DFT results

1. Ge2SbGaS5 (P3m1, no. 156): DFT (LDA) cell volume per atom 19.4 Å3/atom